Simulation summary

Calculations on cubic Rh4Zr4As3P (P-43m, #215) with LDA yield a formation energy from the elements of -1.07 eV per atom.